First-principles data

We ran PBE0-D3(BJ)//ωB97X-D3(BJ) on the gas-phase dissociative electron attachment e⁻ + PdCl2(cod) → PdCl2⁻ + cod (cod: 1,5-cyclooctadiene) (remark: not checked against measurements) and found that its thermochemical threshold E_th(0 K) is -1.22 eV.